Simulation summary

orthorhombic YBi$_3$O$_4$Cl$_4$ [Pmm2] | r2SCAN+rVV10 | electron m* (∥ a) 0.32 mₑ | conduction-band effective mass along b 0.32 mₑ | electron m* (∥ c) 0.46 mₑ
AlP [P42/mnm] | DFT (r2SCAN) | in-plane (ab) electron effective mass 0.42 mₑ | electron m* (∥ c) 0.35 mₑ
monoclinic Dy$_2$Hf$_2$Mo$_7$O$_{28}$ [C2/c] | DFT (r2SCAN) | electron effective mass along a direction 10° from [001] 2.6 mₑ | effective electron mass at 10° to the a* axis 4.8 mₑ | conduction-band effective mass along b 8.5 mₑ
BaCr10S16 [P-1] | DFT (r2SCAN) | electron effective mass at 20° from [11$\bar{1}$] 2.1 mₑ | electron effective mass at 12° from [1$\bar{1}$1] 2.5 mₑ | electron effective mass at 16° from [011] 3.1 mₑ
monoclinic Pa$_2$H$_4$Te$_3$ [C2/m] | DFT (r2SCAN) | electron effective mass in a direction tilted 10 degrees from the perpendicular to the ab plane 6.2 mₑ | electron effective mass at 10° from the a axis 7.9 mₑ | conduction-band effective mass along b 9.4 mₑ
C16H18BrNO2 [P21] | r2SCAN+rVV10 | effective electron mass at 2° to the a* axis 2.3 mₑ | conduction-band effective mass along b 3.6 mₑ | electron effective mass along a direction 2° from [001] 22 mₑ
CsK2In3F12 [R-3m] | DFT (r2SCAN) | in-plane (ab) electron effective mass 0.61 mₑ | electron m* (∥ c) 0.75 mₑ
trigonal Cs$_3$NaBe$_2$F$_8$ [P$\bar{3}$m1] | DFT (r2SCAN) | in-plane (ab) electron effective mass 0.49 mₑ | electron m* (∥ c) 0.51 mₑ
tetragonal K$_3$SeBrF$_6$ [P4/mbm] | DFT (r2SCAN) | in-plane (ab) electron effective mass 7.2 mₑ | electron m* (∥ c) 1.3 mₑ
triclinic C$_{22}$H$_4$F$_8$O$_2$ [P$\bar{1}$] | r2SCAN+rVV10 | electron effective mass at 12° from the normal to the ac plane 1.9 mₑ | electron effective mass at 12° from the a axis 2.9 mₑ
hexagonal CsTbS$_2$ [P6$_3$/mmc] | r2SCAN+rVV10 | in-plane (ab) electron effective mass 0.47 mₑ | electron m* (∥ c) 0.56 mₑ
tetragonal C$_{12}$H$_{12}$BBrCdN$_8$ [P4/n] | r2SCAN+rVV10 | in-plane (ab) electron effective mass 2.5 mₑ | electron m* (∥ c) 3.7 mₑ
triclinic C$_9$H$_{10}$Br$_2$N$_2$O$_3$ [P$\bar{1}$] | r2SCAN+rVV10 | m$_e$* at 14° from b 6.7 mₑ | electron effective mass at 26° from [10$\bar{1}$] 18 mₑ | effective electron mass at 15° to the a* axis 20 mₑ
Li2USe3 [Cmmm] | DFT (r2SCAN) | electron m* (∥ a) 4.9 mₑ | electron m* (∥ c) 8.5 mₑ | conduction-band effective mass along b 42 mₑ
monoclinic LaCr$_4$Am$_3$O$_{12}$ [Pm] | r2SCAN+U | effective electron mass at 7° to the a* axis 5.0 mₑ | conduction-band effective mass along b 6.9 mₑ | electron effective mass along a direction 7° from [001] 8.0 mₑ
monoclinic IrBr$_3$ [C2/m] | r2SCAN+rVV10 | electron effective mass at 7° from [101] 0.76 mₑ | conduction-band effective mass along b 2.2 mₑ | electron effective mass at 7° from [10$\bar{1}$] 2.6 mₑ
trigonal K$_3$I$_2$Br [P$\bar{3}$m1] | r2SCAN+rVV10 | in-plane (ab) electron effective mass 0.38 mₑ | electron m* (∥ c) 0.36 mₑ
Mo2O2(PO4)(P2O7) [P-1] | r2SCAN+U | electron m* (∥ a) 2.6 mₑ | electron effective mass along a direction 7° from [001] 21 mₑ
rhombohedral RbNF$_6$ [R$\bar{3}$] | DFT (r2SCAN) | in-plane (ab) electron effective mass 2.0 mₑ | electron m* (∥ c) 2.5 mₑ
rhombohedral Sr$_7$CaPd$_2$O$_{12}$ [R32] | DFT (r2SCAN) | in-plane (ab) electron effective mass 3.8 mₑ | electron m* (∥ c) 4.4 mₑ
triclinic C$_7$H$_{14}$N$_4$O$_5$S [P1] | r2SCAN+rVV10 | conduction-band effective mass along b 1.5 mₑ | electron m* (∥ a) 3.9 mₑ
tetragonal MnF$_2$ [P4$_2$/nmc] | r2SCAN+U | in-plane (ab) electron effective mass 0.49 mₑ | electron m* (∥ c) 0.50 mₑ
BaNb4O11 [P6322] | DFT (r2SCAN) | in-plane (ab) electron effective mass 6.2 mₑ | electron m* (∥ c) 1.4 mₑ
Sr2BiScO6 [R-3] | DFT (r2SCAN) | in-plane (ab) electron effective mass 0.64 mₑ | electron m* (∥ c) 0.70 mₑ